Calculated properties

Crystal & Case & Method & Remark & Result \\
\hline
H-Si(110) with one Si-H bond on each topmost Si atom & recoil ejection of SiH from the surface, kick 25° from the outward normal at a random open azimuth to the group SiH as a whole, which has 3 Si-Si bonds to the surface and whose Si lies 1.22 Å below the highest atom, 1.25 nm² cell at 0 K & r²SCAN & - & mean length of its Si-Si bonds to the surface (before the kick) 2.34 Å; Si-H bond length within the group (before the kick) 1.49 Å; total Bader charge of the group (before the kick) -0.07 e \\
amorphous In-Ga oxide (In:Ga = 3:1) & O atom (bonded to 2 In and 1 Ga; 2.69 Å from the defect) at an O vacancy holding two H (charge 0; as two H on metals; the missing O was bonded to 2 In and 2 Ga; nearest metals Ga at 2.1 Å, In at 2.1 Å, Ga at 2.2 Å, In at 2.5 Å and Ga at 3.3 Å) & HSE06 on r2SCAN geometries & such values missed their lab check; a learned potential made the glass & quadrupole coupling C_Q of ¹⁷O 4.38 MHz \\